We ran PBEsol on AgPO3 (silver metaphosphate) [R-3, #148] and found that its elastic modulus C33 is 186.6 GPa, its elastic modulus C44 is 18.17 GPa and its isotropic Poisson ratio (VRH) is 0.339. When Ti3Ru2Al [P4/mmm] is calculated with r²SCAN, the elastic modulus C33 is 210.5 GPa, the elastic modulus C44 is 102.9 GPa, the isotropic Poisson ratio (VRH) is 0.297, the speed of sound (longitudinal, polycrystalline) is 6.515 km/s, the polycrystalline transverse sound velocity is 3.502 km/s and the Debye temperature ΘD from the average sound velocity is 473.2 K. We ran r²SCAN on Mg2SiTe4 [I-42m, #121] and found that its elastic modulus C33 is 29.90 GPa, its elastic modulus C44 is 17.44 GPa, its isotropic Poisson ratio (VRH) is 0.314, its speed of sound (longitudinal, polycrystalline) is 3.133 km/s, its polycrystalline transverse sound velocity is 1.630 km/s and its Debye temperature ΘD from the average sound velocity is 166.6 K. When As2TeZn [R3m, #160] is calculated with BEEF-vdW, the elastic modulus C33 is 58.40 GPa, the elastic modulus C44 is 19.76 GPa and the isotropic Poisson ratio (VRH) is 0.268. We ran r2SCAN+rVV10 on CaH2Se2 [P-3m1] (on the lattice of CaH2S2) and found that its elastic modulus C33 is 49.23 GPa, its elastic modulus C44 is 22.03 GPa and its isotropic Poisson ratio (VRH) is 0.355. When BrHSeTi [R3m, #160] (at the lattice parameters of HfSeHBr) is calculated with rev-vdW-DF2, the elastic modulus C33 is 21.33 GPa, the elastic modulus C44 is 8.68 GPa and the isotropic Poisson ratio (VRH) is 0.199. When Mg6CuGa2 [P-62m] is calculated with PBEsol, the elastic modulus C33 is 64.47 GPa, the elastic modulus C44 is 26.28 GPa, the isotropic Poisson ratio (VRH) is 0.274, the speed of sound (longitudinal, polycrystalline) is 5.076 km/s, the polycrystalline transverse sound velocity is 2.832 km/s and the Debye temperature ΘD from the average sound velocity is 352.7 K. We ran r²SCAN on ScCo2Ga4 [R-3m] and found that its elastic modulus C33 is 194.5 GPa, its elastic modulus C44 is 49.58 GPa, its isotropic Poisson ratio (VRH) is 0.323, its speed of sound (longitudinal, polycrystalline) is 5.258 km/s, its polycrystalline transverse sound velocity is 2.687 km/s and its Debye temperature ΘD from the average sound velocity is 367.5 K. We ran HISS on Al3BaMg [I-4m2, #119] and found that its elastic modulus C33 is 95.29 GPa, its elastic modulus C44 is 51.73 GPa, its isotropic Poisson ratio (VRH) is 0.181, its speed of sound (longitudinal, polycrystalline) is 5.626 km/s, its polycrystalline transverse sound velocity is 3.510 km/s and its Debye temperature ΘD from the average sound velocity is 393.9 K. When Hf3In2Ta3 [I4mm, #107] is calculated with PBEsol, the elastic modulus C33 is 158.2 GPa, the elastic modulus C44 is 90.86 GPa, the isotropic Poisson ratio (VRH) is 0.303, the speed of sound (longitudinal, polycrystalline) is 3.943 km/s, the polycrystalline transverse sound velocity is 2.096 km/s and the Debye temperature ΘD from the average sound velocity is 258.0 K. When IrRh4 [I4/m] is calculated with r²SCAN, the elastic modulus C33 is 483.0 GPa, the elastic modulus C44 is 213.6 GPa, the isotropic Poisson ratio (VRH) is 0.253, the speed of sound (longitudinal, polycrystalline) is 6.092 km/s, the polycrystalline transverse sound velocity is 3.501 km/s and the Debye temperature ΘD from the average sound velocity is 482.6 K. We ran HSE06 on In2La2OY2 [I4/mmm, #139] and found that its elastic modulus C33 is 103.5 GPa, its elastic modulus C44 is 30.43 GPa, its isotropic Poisson ratio (VRH) is 0.233, its speed of sound (longitudinal, polycrystalline) is 4.365 km/s, its polycrystalline transverse sound velocity is 2.574 km/s and its Debye temperature ΘD from the average sound velocity is 281.4 K. In the lab, NbO2 (I41/a) shows a C33 of 388 GPa (single crystal, 293 K), a C44 of 94 GPa (low-temperature phase (distorted rutile), at low temperature), a Poisson's ratio of 0.319 (tetragonal, 296 K, Hill average from single-crystal constants, ultrasonic pulse), a longitudinal speed of sound of 7.832 km/s (tetragonal, 296 K, Hill average from single-crystal constants, ultrasonic pulse), a transverse speed of sound of 4.041 km/s (tetragonal, 296 K, Hill average from single-crystal constants, ultrasonic pulse) and a Debye temperature of 596 K (low-temperature phase (distorted rutile), from elastic constants). When alpha-niobium dioxide is calculated with HSE06, the elastic modulus C33 is 410.4 GPa, the elastic modulus C44 is 95.35 GPa, the isotropic Poisson ratio (VRH) is 0.320, the speed of sound (longitudinal, polycrystalline) is 7.953 km/s, the polycrystalline transverse sound velocity is 4.094 km/s and the Debye temperature ΘD from the average sound velocity is 602.6 K. When C2In2TaZr3 [P3m1, #156] is calculated with PBEsol, the elastic modulus C33 is 239.1 GPa, the elastic modulus C44 is 93.68 GPa, the isotropic Poisson ratio (VRH) is 0.237, the speed of sound (longitudinal, polycrystalline) is 5.456 km/s, the polycrystalline transverse sound velocity is 3.203 km/s and the Debye temperature ΘD from the average sound velocity is 409.9 K. We ran HSE06 on Be2STe3Zn2 [R3m, #160] and found that its elastic modulus C33 is 125.3 GPa, its elastic modulus C44 is 30.01 GPa, its isotropic Poisson ratio (VRH) is 0.255, its speed of sound (longitudinal, polycrystalline) is 4.569 km/s, its polycrystalline transverse sound velocity is 2.621 km/s and its Debye temperature ΘD from the average sound velocity is 303.4 K. When HfMn2P2 [I4/mmm, #139] is calculated with HSE06, the elastic modulus C33 is 390.1 GPa, the elastic modulus C44 is 131.8 GPa, the isotropic Poisson ratio (VRH) is 0.274, the speed of sound (longitudinal, polycrystalline) is 6.604 km/s, the polycrystalline transverse sound velocity is 3.687 km/s and the Debye temperature ΘD from the average sound velocity is 523.7 K. When TiW4 [I4/m, #87] is calculated with PBEsol, the elastic modulus C33 is 471.5 GPa, the elastic modulus C44 is 107.2 GPa, the isotropic Poisson ratio (VRH) is 0.312, the speed of sound (longitudinal, polycrystalline) is 5.070 km/s, the polycrystalline transverse sound velocity is 2.649 km/s and the Debye temperature ΘD from the average sound velocity is 353.4 K. We ran r2SCAN+rVV10 on HfS6SnZr [P3m1, #156] (at the lattice parameters of ZrHfSnSe6) and found that its elastic modulus C33 is 4.95 GPa, its elastic modulus C44 is 5.07 GPa and its isotropic Poisson ratio (VRH) is 0.121. When AsHfSc [P4/nmm, #129] (at the lattice parameters of ScHfSb) is calculated with PBEsol, the elastic modulus C33 is 119.4 GPa, the elastic modulus C44 is 42.48 GPa, the isotropic Poisson ratio (VRH) is 0.224, the speed of sound (longitudinal, polycrystalline) is 3.838 km/s, the polycrystalline transverse sound velocity is 2.289 km/s and the Debye temperature ΘD from the average sound velocity is 268.6 K. When Ir2Mg2TiVZn2 [P-4m2, #115] is calculated with PBEsol, the elastic modulus C33 is 191.1 GPa, the elastic modulus C44 is 75.45 GPa, the isotropic Poisson ratio (VRH) is 0.357, the speed of sound (longitudinal, polycrystalline) is 4.826 km/s, the polycrystalline transverse sound velocity is 2.275 km/s and the Debye temperature ΘD from the average sound velocity is 312.6 K. We ran r²SCAN on AgCuZnSiTe4 [I-4] and found that its elastic modulus C33 is 70.60 GPa, its elastic modulus C44 is 29.45 GPa, its isotropic Poisson ratio (VRH) is 0.317, its speed of sound (longitudinal, polycrystalline) is 3.755 km/s, its polycrystalline transverse sound velocity is 1.944 km/s and its Debye temperature ΘD from the average sound velocity is 213.2 K. We ran r²SCAN on B2S4Sr [R-3, #148] and found that its elastic modulus C33 is 28.60 GPa, its elastic modulus C44 is 4.21 GPa and its isotropic Poisson ratio (VRH) is 0.336. We ran HISS on Cu2CoAl4 [P4/mmm] and found that its elastic modulus C33 is 225.1 GPa, its elastic modulus C44 is 103.8 GPa, its isotropic Poisson ratio (VRH) is 0.264, its speed of sound (longitudinal, polycrystalline) is 6.730 km/s, its polycrystalline transverse sound velocity is 3.812 km/s and its Debye temperature ΘD from the average sound velocity is 530.0 K. We ran r²SCAN on Zr2Ni4ZnAl [P-3m1] and found that its elastic modulus C33 is 241.5 GPa, its elastic modulus C44 is 55.43 GPa, its isotropic Poisson ratio (VRH) is 0.335, its speed of sound (longitudinal, polycrystalline) is 5.677 km/s, its polycrystalline transverse sound velocity is 2.826 km/s and its Debye temperature ΘD from the average sound velocity is 388.4 K. When Ca2MnS3 [P-3m1] (on the lattice of Ca2MgS3) is calculated with PBEsol, the elastic modulus C33 is 112.6 GPa, the elastic modulus C44 is 40.17 GPa, the largest local magnetic moment (spin contribution) is 4.307 Bohr magnetons, the isotropic Poisson ratio (VRH) is 0.259, the speed of sound (longitudinal, polycrystalline) is 6.084 km/s and the polycrystalline transverse sound velocity is 3.468 km/s. When Cs2CeCl6 (cesium hexachlorocerate(IV)) [P-3m1, #164] is calculated with SG4, the elastic modulus C33 is 14.11 GPa, the elastic modulus C44 is 3.01 GPa, the isotropic Poisson ratio (VRH) is 0.285, the speed of sound (longitudinal, polycrystalline) is 2.132 km/s, the polycrystalline transverse sound velocity is 1.169 km/s and the Debye temperature ΘD from the average sound velocity is 120.7 K. When Pd2SbZr [P6_3/mmc, #194] (at the lattice parameters of ZrNi2Sb) is calculated with r²SCAN, the elastic modulus C33 is 383.4 GPa, the elastic modulus C44 is 85.56 GPa, the isotropic Poisson ratio (VRH) is 0.385, the speed of sound (longitudinal, polycrystalline) is 6.112 km/s, the polycrystalline transverse sound velocity is 2.640 km/s and the Debye temperature ΘD from the average sound velocity is 353.8 K. We ran rev-vdW-DF2 on GePt3Y [P4mm, #99] and found that its elastic modulus C33 is 201.1 GPa, its elastic modulus C44 is 29.40 GPa, its isotropic Poisson ratio (VRH) is 0.332, its speed of sound (longitudinal, polycrystalline) is 3.825 km/s, its polycrystalline transverse sound velocity is 1.919 km/s and its Debye temperature ΘD from the average sound velocity is 240.2 K. We ran PBEsol on Ag2CoNi [P-6m2, #187] and found that its elastic modulus C33 is 255.6 GPa, its elastic modulus C44 is 42.71 GPa, its isotropic Poisson ratio (VRH) is 0.339, its speed of sound (longitudinal, polycrystalline) is 4.827 km/s, its polycrystalline transverse sound velocity is 2.380 km/s and its Debye temperature ΘD from the average sound velocity is 332.4 K. Experimentally, C (diamond, Fd-3m) has a Poisson's ratio of 0.07 (298 K), a Knoop hardness of 7000 kgf/mm² (298 K), a longitudinal speed of sound of 18299 m/s and a transverse speed of sound of 12300 m/s. When C [P43212] is calculated with r²SCAN, the elastic modulus C33 is 922.3 GPa, the elastic modulus C44 is 488.2 GPa, the isotropic Poisson ratio (VRH) is 0.062, the theoretical Vickers hardness (Hv, empirical model) is 76.87 GPa, the speed of sound (longitudinal, polycrystalline) is 17.54 km/s and the polycrystalline transverse sound velocity is 11.98 km/s. When B2IrPdSc [I-4m2, #119] (at the lattice parameters of ScIrCoB2) is calculated with HSE06, the elastic modulus C33 is 510.4 GPa, the elastic modulus C44 is 162.5 GPa, the isotropic Poisson ratio (VRH) is 0.278, the speed of sound (longitudinal, polycrystalline) is 7.162 km/s, the polycrystalline transverse sound velocity is 3.970 km/s and the Debye temperature ΘD from the average sound velocity is 588.4 K. When ordered Mg0.5Cd0.5Se [P-4m2, #115] is calculated with r²SCAN, the elastic modulus C33 is 61.05 GPa, the elastic modulus C44 is 23.84 GPa, the isotropic Poisson ratio (VRH) is 0.354, the speed of sound (longitudinal, polycrystalline) is 4.029 km/s, the polycrystalline transverse sound velocity is 1.917 km/s and the Debye temperature ΘD from the average sound velocity is 212.6 K.